crystal & space group & system & theory & remark & surface energy per unit area [J/m²] \\
\hline
Fe2Pt2Pd5 & C2/m & (010) surface, 3.8 Å film & EAM (force field) & - & 2.03 \\
orthorhombic Zr$_3$GeO & Cmcm & (100) surface, film thickness 7.0 Å & r²SCAN & - & 1.92 \\
CaNbO3 & R3c & (11-20) surface, 8.3 Å film & HSE & doubtful: it includes the strain energy of another functional's geometry & 1.16 \\
eta-AuSn$_4$ & Ccce & (010) surface, film thickness 11.8 Å & HSEsol & doubtful: it includes the strain energy of another functional's geometry & 0.45 \\
tetragonal Au$_2$Zn$_2$In & P4/mbm & (100) surface, film thickness 3.9 Å & HSE & doubtful: it includes the strain energy of another functional's geometry & 0.83 \\
tetragonal Zr$_2$Ta$_3$C$_5$ & I4/mmm & (110) surface, film thickness 9.1 Å & GGA-PBEsol & - & 1.63 \\
hexagonal LaBr$_3$ & P6$_3$/m & (0001) surface, film thickness 15.6 Å & LDA & doubtful: it includes the strain energy of another functional's geometry & 0.46 \\
orthorhombic AgAl$_3$ & Pmmn & (100) surface, film thickness 7.3 Å & r²SCAN & - & 0.95 \\